With r2SCAN+rVV10, we obtain for AlN with 8.33% cation-site Y doping in the layered-hexagonal (h-BN-type) phase, layers held planar (clamped to the wurtzite phase's (0001) plane at +2% biaxial strain, one quasi-random Al44Y4N48 cell) an average Bader charge per Al atom of 2.52 e, an average Bader charge per Y atom of 1.94 e and an average Bader charge per N atom of -2.47 e. With DFT-r2SCAN, we obtain for an O atom (bonded to 2 In and 1 Zn; to 3 In and 1 Zn without the defect; 2.62 Å from the defect) at interstitial H (charge -1; as a hydroxyl; nearest metals In at 2.4 Å, In at 2.6 Å, Zn at 2.7 Å, Zn at 2.7 Å and In at 2.8 Å) in amorphous oxide of In and Zn in the atomic ratio 2:1 (remark: not checked against measurements; a learned potential made the glass; it may ionize in a larger cell; metals trap two of the electrons, and in HSE06 such forms are almost never as stable as charge +1; without the cell's charged background, about 0.2 eV higher per unit of positive charge; with the core hole its sign may differ) an initial-state ΔBE(O 1s) vs. the O mean in the defect-free film of -0.60 eV and an O 1s binding energy shift in the initial-state approximation, relative to the same atom without the defect of -0.40 eV. With DFT-r2SCAN, we obtain for Ge-site-doped SiGe (F-43m) with 3.7×10²⁰ Se atoms per cm³ (1.56% of that sublattice) (ordered alloy, periodic array of neutral dopants, at the undoped r2SCAN lattice, no spin-orbit coupling) (remark: not checked against measurements; its carriers are neither clearly free nor bound) a VBM shift upon doping, with host-core alignment of -0.044 eV, a retained spectral weight at the valence band maximum (VBM) of 98 % and an atom-projected weight of Se at the valence band edge E_V of 0.7 %. With DFT-HSE06, we obtain for a vacancy of Pt beside an adatom of H in free-standing monolayer 1T-PtSe2 an equilibrium charge state at midgap of 0.00 e, an upper end of the range of stable charges of 1 e and a minimum stable defect charge q_min of -1 e. Calculations on a Ga atom (bonded to 4 O at 1.81 to 1.92 Å) (the higher in coupling of 2 such) in amorphous In-Ga-Zn oxide (In:Ga:Zn = 1:4:1) (defect-free, quenched sample 7) with r2SCAN with semicore states (remark: such values missed their lab check; a learned potential made the glass) yield a ⁷¹Ga quadrupole coupling C_Q (eQV_zz/h) of 16.7 MHz. With rev-vdW-DF2//r2SCAN+rVV10, we obtain for SiMe3(OH) adsorbed on bare monoclinic ZrO2(-111) (coverage 0.75 per nm², intact) (remark: not checked against measurements; at best metastable, as a reacted form is lower in r2SCAN+rVV10) an adsorption energy (negative if bound) of -1.50 eV. Calculations on N diffusion along the coincidence interface of Ru(0001) with N-terminated TiN(111) (matched at 16:13 surface cells, rotated by 13.9°, TiN strained by 0.3% and 0.3%) with RPBE (remark: the same calculation in r2SCAN missed its lab check; an idealized interface; some host atoms leave their sites in the lowest form) yield an E_segr vs the solute in its ground-state site in bulk Ru (<0 = bound) of -0.82 eV. With r2SCAN+rVV10, we obtain for the etch step (*Si)2(*SiH)Si• + CH2F2(g) → (*Si)2(*SiH)SiF + CH2F(g) (the dangling bond taking F from CH2F2) on Si(100)-(2×1):H with one H per dimer atom (1.18 nm² cell) (remark: this method missed its lab check on barriers; semilocal DFT tends to lower or remove radicals' barriers) an activation barrier relative to the adsorbed reactants of 0.98 eV, an E_TS (relative to separated reactants) of 0.77 eV, a ΔE‡_rev (adsorbed products → TS) of 1.67 eV and an effective barrier (largest energy rise from an earlier to a later state along the pathway, including desorption) of 0.98 eV. With DFT-r2SCAN, we obtain for an In atom (neighbours O at 2.10, 2.11, 2.15, 2.27 and 2.41 Å; H at 1.90 Å; nearest metal In at 3.17 Å; 1.9 Å from the defect) at an O vacancy holding one H (charge -1; as H on metal; the missing O was bonded to 2 In and 2 Zn; nearest metals In at 2.2 Å, In at 2.3 Å, Zn at 2.4 Å, Ga at 2.9 Å and Zn at 3.0 Å) in a-InGaZnO (In:Ga:Zn = 2:1:3) (remark: such values missed their lab check, which had only other elements; a learned potential made the glass; it may ionize in a larger cell; metals trap two of the electrons, and in HSE06 such forms are almost never as stable as charge +1; the sign means little, as η is near 1) a ¹¹⁵In quadrupolar coupling constant C_Q of -150 MHz and an asymmetry parameter η of the electric field gradient tensor of 0.93. Calculations on IrH(PF3)4* → Ir(PF3)4* + H* on Al/Ir-terminated IrAl(110) with r2SCAN+rVV10//rev-vdW-DF2 (remark: the same calculation in rev-vdW-DF2 missed its lab check; the barrier may be far too high, as the top wasn't joined to the reactant; no saddle, as the path falls straight to the products; further bonds break past the saddle) yield an E_max(proposed path) − E(adsorbed reactant) of 0.58 eV and an energy of the highest point on the proposed path relative to the gas-phase reactant of -0.13 eV. Calculations on the first TS of the aqueous In(OH)2(H2O)-PH2 + HF reaction (In-P bond breaking, cluster model of InP) (4 further explicit waters, etchant at 1 mol/L, a path on which the metal first binds the new group; at this point: H transfer) with ωB97M-V/SMD//B3LYP-D4 yield a Wiberg bond index of the In–P bond to the leaving group of 0.70, an intrinsic atomic orbital (IAO) charge on the In center of 1.42 e and a net atomic charge of the leaving P from IAO population analysis of -0.04 e. With ωB97M-V/SMD//B3LYP-D4, we obtain for Si-H bond oxidation by aqueous ClO⁻ (SiGe cluster model SiH(GeH3)2-H) (3 further explicit waters, etchant at 1 mol/L, multistep oxidation) (remark: this method missed its lab check; only the oxidant's O transfer was searched, and its Cl transfer may be much faster) a gas-phase electronic energy component of the Gibbs free energy of activation at 25 °C of -16.9 kJ mol⁻¹, a solvation contribution to the Gibbs free energy of activation (implicit solvent, 25 °C) of 58.8 kJ mol⁻¹, a zero-point component ΔE_ZPE of the Gibbs activation energy at 25 °C of 3.9 kJ mol⁻¹, a ΔH‡_thermal (25 °C, excl. ZPE) of -0.3 kJ mol⁻¹ and an entropy term (-TΔS) of the free energy barrier at 25 °C of 54.9 kJ mol⁻¹.